Calculated properties

Calculations on a bismuth atom occupying a platinum lattice site in pyrite-type PtN2 (1 in every 8 substituted) with GGA-PBEsol yield a substitution energy E_sub of 3.5 eV. Calculations on orthorhombic FeNiSnO4 [Imma] with r²SCAN yield a length of lattice vector a of 5.978 Å, a length of lattice vector b of 6.266 Å and a c-axis lattice parameter of 8.592 Å. With GGA-PBEsol, we obtain for monoclinic LaPt4CuGa2 [C2/m] an atomic volume of 17 Å³/atom. Calculations on Rh substituting for Ge in stannite Cu2CdGeSe4 [I-42m] (1 in 4) with PET-OMAD-S (machine-learned potential) yield a substitution energy E_sub of 1.2 eV. With CAM-B3LYP, we obtain for a neutral Tl vacancy in Na2TlInS4 [P2/m] (32-atom cell) a net spin magnetic moment per cell of 3 μ_B and a largest atomic spin magnetic moment of 0.302 μ_B. Calculations on the (110) surface of Sc4RhPd3 [P4/mmm] (4.5 Å film) with r²SCAN+SOC yield a workfunction of 3.5 eV. Calculations on orthorhombic BaSrFe2Rh2P4 [C222] with MACE-MPA-0 (machine-learned potential) yield an atomic volume of 18 Å³/atom. Calculations on monoclinic Rb2In2Se3S [Pm] with SevenNet-l3i5 (machine-learned potential) yield a formation energy from the elements of -0.8 eV/atom.